Computed values

According to r²SCAN, the (010) facet of cesium gold phosphide (CsAu2P) in Cmcm, #63 (d_slab = 14.4 Å) has a theoretical energy gap of 1.23 eV.
According to PBEsol, Zn substituting for Ca in Ca3N2 in R-3c (1 in 18) has a ΔE_sub of 1.44 eV.
At the HSE06 level, cadmium mercury zinc selenide (CdHg2Zn2Se5) in Imm2, #44 shows a theoretical Eg^dir of 0.818 eV.
According to SevenNet-l3i5 (machine-learned potential), silver thallium oxide (AgTlO2) in R-3m, #166 has a Hill shear modulus of 19.29 GPa, a VRH Young's modulus of 54.14 GPa, a C11 of 112.2 GPa, a C12 of 65.07 GPa, a C13 of 74.70 GPa and a C33 of 233.8 GPa.
At the r²SCAN level, Pb substituting for Pd in TiPdGe in P-62m (1 in 9) shows an average DOS within approximately ±0.4 eV of the Fermi level of 0.673 states/eV per atom.
According to OFR2, a W atom occupying a vanadium lattice site (W(V)) (12-fold site) in vanadium antimonide (V5Sb4) in I4/m, #87 (substitution level 1/15) has an average DOS within approximately ±0.4 eV of the Fermi level of 0.716 states/eV per atom.
At the PBEsol level, the (11-20) surface of BaMgAu2Al2 in P-3m1 (9.0 Å film) shows an average DOS within approximately ±0.2 eV of the Fermi level of 0.466 states/eV per atom.
According to r²SCAN+D3(BJ)-ATM, K2HgSeTe in P21/m has a hole effective mass mh* harmonically averaged over directions of 0.379 mₑ.
According to v2-sregTM, a Ni atom occupying a Li lattice site (Ni(Li)) in a sheet of LiH2N (doped with 8.33% nickel) has a total spin magnetic moment of the cell of 1 μ_B and a maximum spin magnetic moment on a single atom of 0.949 μ_B.
According to r²SCAN+SOC, the neutral B vacancy (V(B)) in calcium platinum boride (CaPt6B2) in P-31m, #162 (27-atom supercell) has an average DOS within approximately ±0.4 eV of the Fermi level of 0.369 states/eV per atom.
According to PBEsol+D3(BJ), Cu2CaGeS4 in I-42m, #121 has a theoretical Eg^dir of 1.222 eV.
According to r²SCAN+rVV10, a Sn atom occupying a Ta lattice site (Sn(Ta)) in TaCo2Al intermetallic in Fm-3m, #225 (substitution level 1/8) has a ΔE_sub of 1.55 eV.